LAK on r²SCAN geometries run on In-Zn-O in the amorphous phase (In:Zn at. ratio 1:1), In atom (bonded to 6 O at 2.09 to 2.32 Å), no defects, quench #4 (remark: such values missed their lab check, which had only other elements; a learned potential made the glass) finished: ¹¹⁵In NQCC (C_Q) = -126 MHz
r²SCAN with semicore states run on InGaZnO₄ (amorphous, low density, 5.24 g/cm³), In atom (bonded to 5 O at 2.06 to 2.25 Å), no defects, quench #7 (remark: such values missed their lab check, which had only other elements; a learned potential made the glass) finished: ¹¹⁵In NQCC (C_Q) = 189 MHz
r2SCAN meta-GGA run on amorphous In-Ga oxide (In:Ga = 3:1), In atom (bonded to 6 O; to 5 O without the defect; 3.86 Å from the defect) at interstitial H (charge -1; as H on metal; nearest metals Ga at 1.5 Å, In at 2.3 Å, In at 2.5 Å, In at 3.3 Å and Ga at 3.4 Å) (remark: such values missed their lab check, which had only other elements; a learned potential made the glass; usually not the lowest form at this charge; includes a lasting rearrangement of the glass) finished: ¹¹⁵In NQCC (C_Q) = 246 MHz, η_Q = 0.61
r2SCAN meta-GGA run on a-InGaZnO (In:Ga:Zn = 5:1:6), In atom (bonded to 5 O; 3.85 Å from the defect) at an O vacancy holding one H (charge +1; as H on metal; the missing O was bonded to 1 In, 1 Ga and 1 Zn; nearest metals Ga at 1.8 Å, Zn at 2.0 Å, In at 2.5 Å, Zn at 3.3 Å and In at 3.8 Å) (remark: such values missed their lab check, which had only other elements; a learned potential made the glass) finished: ¹¹⁵In NQCC (C_Q) = 322 MHz, η_Q = 0.84
r²SCAN with semicore states run on a-InGaZnO (In:Ga:Zn = 2:1:1), In atom (bonded to 4 O at 2.06 to 2.24 Å), no defects, quench #2 (remark: such values missed their lab check, which had only other elements; a learned potential made the glass) finished: ¹¹⁵In NQCC (C_Q) = 337 MHz
r2SCAN meta-GGA run on a-InGaZnO (In:Ga:Zn = 2:2:1), In atom (bonded to 5 O; 2.87 Å from the defect) at interstitial H (charge +1; as a hydroxyl; nearest metals Zn at 2.5 Å, Zn at 2.6 Å, Ga at 2.7 Å, In at 2.7 Å and In at 2.9 Å) (remark: such values missed their lab check, which had only other elements; a learned potential made the glass) finished: ¹¹⁵In NQCC (C_Q) = 188 MHz, η_Q = 0.88
LAK on r²SCAN geometries run on a-InGaZnO (In:Ga:Zn = 5:1:3), In atom (bonded to 6 O; 2.84 Å from the defect) at an O vacancy holding two H (charge +2; as one H on metal and a hydroxyl; the missing O was bonded to 3 In and 1 Zn; nearest metals In at 2.1 Å, In at 2.1 Å, In at 2.6 Å, Zn at 2.7 Å and In at 3.6 Å) (remark: such values missed their lab check, which had only other elements; a learned potential made the glass; includes a lasting rearrangement of the glass) finished: ¹¹⁵In NQCC (C_Q) = -192 MHz
r2SCAN meta-GGA run on amorphous In-Ga-Zn oxide (In:Ga:Zn = 10:1:1), In atom (bonded to 6 O; 2.57 Å from the defect) at interstitial H (charge +1; as a hydroxyl; nearest metals In at 2.5 Å, In at 2.6 Å, In at 2.8 Å, In at 2.9 Å and In at 2.9 Å) (remark: such values missed their lab check, which had only other elements; a learned potential made the glass; the structure isn't a minimum in HSE06; includes a lasting rearrangement of the glass) finished: ¹¹⁵In NQCC (C_Q) = 158 MHz, η_Q = 0.53
r2SCAN meta-GGA run on a-InGaZnO (In:Ga:Zn = 4:1:1), In atom (bonded to 6 O; to 5 O without the defect; 3.98 Å from the defect) at an O vacancy holding two H (charge 0; as two H on metals; the missing O was bonded to 4 In; nearest metals In at 2.2 Å, In at 2.2 Å, In at 2.2 Å, In at 2.3 Å and In at 3.7 Å) (remark: such values missed their lab check, which had only other elements; a learned potential made the glass; includes a lasting rearrangement of the glass) finished: ¹¹⁵In NQCC (C_Q) = -179 MHz, η_Q = 0.52
LAK on r²SCAN geometries run on a-InGaZnO (In:Ga:Zn = 3:1:2), In atom (bonded to 6 O at 2.09 to 2.29 Å), no defects, quench #1 (remark: such values missed their lab check, which had only other elements; a learned potential made the glass) finished: ¹¹⁵In NQCC (C_Q) = -149 MHz